According to r²SCAN+rVV10, the reaction Si-H* + RuCp2 → Si-Ru(C5H5)* + CpH (RuCp2 = bis(cyclopentadienyl)ruthenium) on Si(110) at 1 ML H coverage (one H on every top-layer Si) (simulation cell cross-section 1.25 nm²) (remark: other bonds change too) has a length of the new Ru-Si bond in the product of 2.47 Å.